DFT results

SiCl4 on an a-SiO2 surface with an OH density of 4.1 nm⁻², molecular adsorbate, areal density 0.69 nm⁻² by ωB97M-V//r2SCAN+rVV10 (remark: the same calculation in r2SCAN+rVV10 missed its lab check; one small patch, and a learned potential made the glass; the surface is metastable, as it has a lower form) -> electronic adsorption energy ΔE_ads, exothermic negative -0.65 eV